DFT results

Task: estimate the BLYP result for a (11-20) slab of AsIn2P in P3m1 (t_film = 6.3 Å) (remark: doubtful: it includes the strain energy of another functional's geometry).
Answer: surface energy 0.34 J/m2

Task: estimate the RPBE result for a (100) slab of B2FeNi in Pmn21 (t_film = 7.7 Å) (remark: doubtful: it includes the strain energy of another functional's geometry).
Answer: surface energy 2.72 J/m2

Task: estimate the DFT-PBEsol result for a (11-20) slab of F3Rh in R-3c (t_film = 7.3 Å).
Answer: surface energy 1.23 J/m2

Task: estimate the PET-OMAD-S (machine-learned potential) result for the (101) surface of C16 Zr2Ni in I4/mcm (8.2 Å film).
Answer: surface energy 1.81 J/m2

Task: estimate the DFT-PBE result for a (110) slab of AlFe2Si in Fm-3m (t_film = 3.9 Å) (remark: doubtful: it includes the strain energy of another functional's geometry).
Answer: surface energy 2.31 J/m2

Task: estimate the DFT-PBE result for a (11-20) slab of Al2LiNaS4 in P3m1 (t_film = 7.7 Å).
Answer: surface energy 0.07 J/m2

Q: What does DFT-PBE give for the (100) surface of D022 TiAl3 in I4/mmm (7.6 Å film) (remark: doubtful: it includes the strain energy of another functional's geometry)?
A: The surface energy is 1.79 J/m2.

Task: estimate the DFT-PBE result for a (010) slab of orthorhombic CMo2 (t_film = 9.1 Å).
Answer: surface energy 2.98 J/m2

Q: What does DFT-PBE give for a (110) slab of cubic TeZn (t_film = 6.6 Å)?
A: The surface energy is 0.26 J/m2.
When it is measured, the surface energy is 0.56 J/m² ((110) face, fracture energy, fracture experiments).

Q: What does LDA+U give for a (110) slab of anatase (O2Ti) (t_film = 6.7 Å) (remark: doubtful: it includes the strain energy of another functional's geometry)?
A: The surface energy is 1.83 J/m2.
In the lab, O2Ti (anatase, I41/amd) shows a mean surface energy of 0.74 J/m² (anhydrous surface).

Q: What does DFT-r2SCAN give for a (001) slab of B1 NZr (t_film = 11.4 Å) (remark: doubtful: it includes the strain energy of another functional's geometry)?
A: The surface energy is 1.50 J/m2.

Q: What does DFT-r2SCAN give for a (100) slab of AuCa3 in Pnma (t_film = 11.7 Å) (remark: doubtful: it includes the strain energy of another functional's geometry)?
A: The surface energy is 0.67 J/m2.

Task: estimate the EAM (force field) result for a (11-20) slab of AgAu in P-6m2 (t_film = 7.2 Å).
Answer: surface energy 1.13 J/m2

Q: What does DFT-PBE give for the (001) surface of Fe in Fm-3m (8.5 Å film) (remark: doubtful: it includes the strain energy of another functional's geometry)?
A: The surface energy is 3.58 J/m2.
Measurements on Fe (phase not stated) find a mean surface energy of 2 J/m² (solid, at elevated temperature).

Q: What does DFT-PBE give for a (001) slab of alpha-cristobalite GeO2 (t_film = 7.3 Å)?
A: The surface energy is 1.41 J/m2.

Q: What does WC give for the (0001) surface of Au2Cu in P-3m1 (20.1 Å film) (remark: doubtful: it includes the strain energy of another functional's geometry)?
A: The surface energy is 0.83 J/m2.